* HfO2 (Pca21), Si on Hf's site next to Ti on Hf's site: DFT-HSE06 (remark: Si_Hf–Ti_Hf(-4) may not be converged) binding energy of the complex (positive means attraction) for Fermi level at the conduction band minimum -0.34 eV